Computed values

| crystal | system | theory | remark | result |
|---|---|---|---|---|
| (0001) face of α-quartz (SiO2) carrying 9.7 geminal silanol groups per square nanometre | ordered monolayer of the aminosilane C8H21NSi (O-H* + R-SiMe2(NMe2) → O-SiMe2R* + HNMe2, R = butyl), 1.95 molecules per square nanometre, with 2 in the computational cell | rev-vdW-DF2 | this kind of calculation missed its lab check | adlayer thickness from the outermost atom of the uncoated surface to that of the adsorbates, disregarding hydrogen 4.3 Å |
| gaseous BCl2 | name: boron dichloride | r2SCAN-D4//ωB97X-D3(BJ) | not checked against measurements | IP_vert 8.91 eV; electron affinity (vertical) 0.42 eV; AEA 1.09 eV; E(neutral) − E(anion) at the anion's equilibrium geometry 1.86 eV |
| amorphous indium gallium zinc oxide with an atomic ratio of In:Ga:Zn = 2:3:1 | O atom (bonded to 3 In and 1 Zn; 2.51 Å from the defect) at an O vacancy holding two H (charge +2; as one H on metal and a hydroxyl; the missing O was bonded to 2 In, 1 Ga and 1 Zn; nearest metals Ga at 1.8 Å, In at 2.2 Å, Zn at 2.5 Å, In at 2.5 Å and In at 3.6 Å) | r²SCAN | such values missed their lab check; a learned potential made the glass | ¹⁷O quadrupole coupling constant (C_Q) 2.97 MHz; asymmetry parameter η of the electric field gradient tensor 0.69 |
| monoclinic (P21/c) HfO2 with Ga on 18.8% of the cation sites and compensating vacancies on 4.69% of the O sites | stress-free, one quasi-random Hf26Ga6O61 cell | LDA | not checked against measurements | shortest cell edge in the pseudocubic setting 5.041 Å; intermediate pseudocubic lattice parameter 5.066 Å; pseudocubic long-axis length 5.213 Å |
| isolated neutral V–Rb diatomic system | minimum-energy electronic state among those found | scalar-relativistic r2SCAN | - | highest occupied molecular orbital (HOMO) energy at r = 0.6 Å -4.41 eV; highest occupied molecular orbital (HOMO) energy at r = 0.7 Å -4.13 eV; highest occupied molecular orbital (HOMO) energy at r = 0.8 Å -4.44 eV; highest occupied molecular orbital (HOMO) energy at r = 0.9 Å -4.58 eV; highest occupied molecular orbital (HOMO) energy at r = 1 Å -4.48 eV; highest occupied molecular orbital (HOMO) energy at r = 1.1 Å -4.44 eV |
| uncovered Ru(0001) vs. NH2/NH-terminated amorphous Si3N4 (4.3 and 4.3 per nm² respectively) | initial uptake of tetrakis(dimethylamido)titanium after the inhibitor acetylacetone (enol) (100 Pa; a full layer wherever it stays), p_precursor = 10 Pa | transition-state theory on r2SCAN+rVV10 (no better than guessing on published processes) | this method missed its lab check on sticking probabilities; first steps on ideal surfaces, not a film's selectivity; one patch of a glass that a learned potential made; the slab has a lower form; this approach missed its lab check on selectivity | log10 of the ratio of the uptake rate on Ru(0001) to that on Si3N4 at 150 °C -2.3; log10 of the ratio of the uptake rate on Ru(0001) to that on Si3N4 at 250 °C -2.4; log10 of the ratio of the uptake rate on Ru(0001) to that on Si3N4 at 350 °C -2.5 |
| orthorhombic antipolar HfO2 (space group No. 61, Pbca) containing cerium on 9.38% of its cation sites | fully relaxed Hf29Ce3O64 supercell, one special quasi-random structure | r2SCAN+rVV10 | - | mean Bader charge on Ce atoms 2.41 e; mean Bader charge on Hf atoms 2.73 e; mean Bader charge on O atoms -1.35 e |
| S on the Si site at the (011) twin boundary in MnP-type NiSi | optimal segregation site, A = 0.66 nm² per solute atom | r²SCAN | - | distance from the S solute to the nearest Ni atom 2.21 Å; distance from the S solute to the nearest Si atom 2.65 Å; S solute charge from Bader analysis -0.66 e; V_Voronoi of the S solute 12.5 Å^3 |
| short-circuited metal-ferroelectric-metal capacitor of P4mm PbTiO3(001) with SrO-terminated SrRuO3(001) as the metal | 17 cation planes thick, ending in TiO2, cubic perovskite SrRuO3 strained to fit the film, abrupt single-domain model, with Hf in place of all the outermost cations at its top interface, polarized away from the top interface | r2SCAN+rVV10 | not checked against measurements; sensitive to spin; carriers spilled into the film in r2SCAN+rVV10, so barriers and fields reflect a pinned band edge, not the interface | Ez in the film (+z along the out-of-plane polarization) -4.3 MV/cm |
| a-InGaZnO4 (6.9 OH/nm²) | Si atom (in Cl4Si2; bonded to 3 Cl and Si) of the adsorbed product of the step O-H* + O-Si(SiCl3)Cl2* → (O)2Si(SiCl3)Cl* + HCl (earlier: Si2Cl6 binds at O-H and loses Cl as HCl; SiCl3 = trichlorosilyl), surface coverage 0.86 nm⁻² | r2SCAN+rVV10 | one small patch, and a learned potential made the glass; the surface is metastable, as it has a lower form; the product may have lower forms | length of the shortest silicon–chlorine bond 2.04 Å; max. Si-Cl bond distance 2.06 Å; interatomic distance between bonded Si atoms 2.33 Å; height above the topmost non-hydrogen atom of the adsorbate-free surface 1.9 Å |
| gaseous AlCl2(OtBu)⁻ | doublet, anion of: (tert-butoxo)dichloroaluminium | ωB97X-D3(BJ) | - | zero-point vibrational energy (ZPVE) 3.509 eV |
| cyclo[CCH2CH2CHCHCH2CH2CH]* → cyclo[CCH2CH2CCHCH2CH2CH]* + H* on Ir(211) | - | RPBE//rev-vdW-DF2 | not checked against measurements | reaction energy at infinite separation of the adsorbed species -0.25 eV |